Computed values

CrPSeS3 (C2/m)
functional: r2SCAN+rVV10
rms displacement along one axis at 0 K (Cr): 0.044 Å
rms displacement along one axis at 0 K (P): 0.047 Å
rms displacement along one axis at 0 K (Se): 0.042 Å
rms displacement along one axis at 0 K (S): 0.055 Å

Ca2Cr3O8 (P-1, triclinic)
functional: r2SCAN+U
rms displacement along one axis at 0 K (Ca): 0.046 Å
rms displacement along one axis at 0 K (Cr): 0.037 Å
rms displacement along one axis at 0 K (O): 0.054 Å

Ba2SnOF6 (Cc, monoclinic), T = 300 K
functional: DFT (r2SCAN)
median free path (heat carriers): 12 nm
median speed (heat carriers): 2.2 km/s
median lifetime (heat carriers): 4.8 ps

CuIn4AlSe8 (P-42m, tetragonal)
functional: r2SCAN+rVV10
mean on site force constant (Cu): 59 N/m
mean on site force constant (In): 138 N/m
mean on site force constant (Al): 166 N/m
mean on site force constant (Se): 122 N/m

full-Heusler Ni2MnSn
functional: DFT (r2SCAN)
remark: without LO-TO splitting
top optical phonon: 219 cm-1

Y2BiO2 (I4/mmm, tetragonal), T = 600 K
functional: DFT (r2SCAN)
median free path (heat carriers): 2.0 nm
median speed (heat carriers): 2.5 km/s
median lifetime (heat carriers): 0.74 ps

Ba5Ta4O15 (P-3m1, trigonal), positive charge carriers (holes)
functional: HSE06 with spin–orbit coupling
Seebeck coefficient at 900 K (doping 1e+18 per cm³): 800 μV/K
Seebeck coefficient at 900 K (doping 1e+19 per cm³): 602 μV/K
Seebeck coefficient at 900 K (doping 1e+20 per cm³): 405 μV/K
Seebeck coefficient at 900 K (doping 1e+21 per cm³): 218 μV/K

trigonal Mn3B7O13F boracite
functional: r2SCAN+U and HSE06
strongest infrared line: 932 cm-1
strongest infrared line's intensity: 2717 km/mol
total infrared intensity: 20533 km/mol
highest polar longitudinal frequency: 1420 cm-1